When the Sc-Ta-Zr compound ScTa3Zr2 (space group P-62m) is calculated with PET-OMat-S (machine-learned potential), the elastic stiffness constant C11 is 94.71 GPa, the elastic stiffness constant C12 is 187.8 GPa, the elastic stiffness constant C13 is 82.82 GPa, the elastic stiffness constant C33 is 209.6 GPa and the elastic stiffness constant C44 is 21.64 GPa.
We ran PET-OMAD-S (machine-learned potential) on Cs2MgI4 (space group I4/mmm) and found that its elastic stiffness constant C11 is 25.27 GPa, its elastic stiffness constant C12 is 4.23 GPa, its elastic stiffness constant C13 is 6.90 GPa, its elastic stiffness constant C33 is 24.63 GPa, its elastic stiffness constant C44 is -0.04 GPa and its maximum phonon frequency at Γ (simulation cell) is 185.5 cm-1.
We ran rVV10 on zirconium molybdenum selenide (ZrMo2Se8) (space group P-3m1) (remark: doubtful: the cell is unstable against strain in DFT) and found that its elastic stiffness constant C11 is 9.65 GPa, its elastic stiffness constant C12 is 98.01 GPa, its elastic stiffness constant C13 is 19.08 GPa, its elastic stiffness constant C33 is 23.98 GPa and its elastic stiffness constant C44 is -30.38 GPa.
When lead cadmium zinc selenide (PbCdZn6Se8) (space group P-42m) is calculated with DFT (PBEsol) (remark: doubtful: the cell is unstable against strain in DFT), the elastic stiffness constant C11 is 72.89 GPa, the elastic stiffness constant C12 is 48.76 GPa, the elastic stiffness constant C13 is 48.74 GPa, the elastic stiffness constant C33 is 73.55 GPa and the elastic stiffness constant C44 is -11.16 GPa.
When sodium aluminum sulfide (NaAlS2) (space group P-4m2) is calculated with DFT (LDA), the elastic stiffness constant C11 is 99.80 GPa, the elastic stiffness constant C12 is 12.12 GPa, the elastic stiffness constant C13 is 35.24 GPa, the elastic stiffness constant C33 is 88.28 GPa and the elastic stiffness constant C44 is -3.81 GPa.
When calcium zinc selenide (CaZn4Se5) (space group I-4m2) is calculated with DFT (PBEsol) (remark: doubtful: the cell is unstable against strain in DFT), the elastic stiffness constant C11 is 93.43 GPa, the elastic stiffness constant C12 is 26.55 GPa, the elastic stiffness constant C13 is 47.90 GPa, the elastic stiffness constant C33 is 82.48 GPa and the elastic stiffness constant C44 is -56.61 GPa.
When potassium silver chloride (K4AgCl5) (space group R-3m) is calculated with SevenNet-l3i5 (machine-learned potential), the elastic stiffness constant C11 is 20.16 GPa, the elastic stiffness constant C12 is 22.77 GPa, the elastic stiffness constant C13 is 14.38 GPa, the elastic stiffness constant C33 is 29.56 GPa and the elastic stiffness constant C44 is 8.85 GPa.
We ran DFT (PBEsol) on Al3BN3Sb (space group P3m1) (remark: doubtful: the cell is unstable against strain in DFT) and found that its elastic stiffness constant C11 is 259.3 GPa, its elastic stiffness constant C12 is 146.6 GPa, its elastic stiffness constant C13 is 11.90 GPa, its elastic stiffness constant C33 is 92.34 GPa and its elastic stiffness constant C44 is -63.38 GPa.
When the V-Pd-Zn compound V4PdZn (space group P4/mmm) is calculated with hybrid DFT (HSE06) (remark: doubtful: the cell is unstable against strain in DFT), the elastic stiffness constant C11 is 374.3 GPa, the elastic stiffness constant C12 is 94.05 GPa, the elastic stiffness constant C13 is 109.0 GPa, the elastic stiffness constant C33 is 304.2 GPa and the elastic stiffness constant C44 is 51.60 GPa.
When Cs2GeF4Br2 (space group I4/mmm) is calculated with SevenNet-0 (machine-learned potential), the elastic stiffness constant C11 is 23.87 GPa, the elastic stiffness constant C12 is 8.47 GPa, the elastic stiffness constant C13 is 8.18 GPa, the elastic stiffness constant C33 is 14.08 GPa, the elastic stiffness constant C44 is -1.53 GPa and the maximum phonon frequency at Γ (simulation cell) is 540.6 cm-1.
We ran DFT (LDA) on potassium tantalum fluoride (KTaF6) (space group Fm-3m) and found that its elastic stiffness constant C11 is 71.17 GPa, its elastic stiffness constant C12 is 3.02 GPa and its elastic stiffness constant C44 is -0.27 GPa.
We ran hybrid DFT (HSE06) on LiFe2Si (space group Fm-3m) (remark: doubtful) and found that its elastic stiffness constant C11 is 73.41 GPa, its elastic stiffness constant C12 is 106.9 GPa and its elastic stiffness constant C44 is 100.5 GPa.